ordered Hf0.5Ti0.5O2 (P2/c, monoclinic), native Hf interstitial by r2SCAN with HSE06 band edges => charge-state transition level (4+/3+) referenced to the VBM 3.57 eV, charge-state transition level (4+/3+) under the CBM 1.26 eV, charge-state transition level (+/0) referenced to the VBM 4.06 eV, charge-state transition level (+/0) under the CBM 0.77 eV
CaYCuTeSe2 (Cmcm), Ca vacancy by r2SCAN+rVV10 with HSE06 band edges => charge-state transition level (0/−) referenced to the VBM 0.03 eV, charge-state transition level (0/−) under the CBM 1.44 eV, charge-state transition level (−/2−) referenced to the VBM 0.13 eV, charge-state transition level (−/2−) under the CBM 1.34 eV